{"compound": "AuCl3Rb", "space_group": "C2/m, monoclinic", "system": "start: r²SCAN", "method": "G₀W₀@r2SCAN", "smallest direct quasiparticle gap from G0W0 on top of r2SCAN [eV]": 1.35, "lowest direct bandgap relative to the fundamental bandgap (one-shot GW from r2SCAN) [eV]": 0.14}
{"compound": "AgCoS2", "space_group": "R-3m", "system": "start: r²SCAN", "method": "G₀W₀@r2SCAN", "smallest direct quasiparticle gap from G0W0 on top of r2SCAN [eV]": 1.32, "lowest direct bandgap relative to the fundamental bandgap (one-shot GW from r2SCAN) [eV]": 0.23}
{"compound": "GeNb2O6", "space_group": "Cc, monoclinic", "method": "G₀W₀@r2SCAN", "smallest direct quasiparticle gap from G0W0 on top of r2SCAN [eV]": 3.30, "lowest direct bandgap relative to the fundamental bandgap (one-shot GW from r2SCAN) [eV]": 0.04}
{"compound": "orthorhombic stannous sulfide", "space_group": "Pnma, orthorhombic", "method": "G₀W₀@r2SCAN", "smallest direct quasiparticle gap from G0W0 on top of r2SCAN [eV]": 1.88, "lowest direct bandgap relative to the fundamental bandgap (one-shot GW from r2SCAN) [eV]": 0.31, "experiment": "smallest direct gap = 1.3 eV (orthorhombic)"}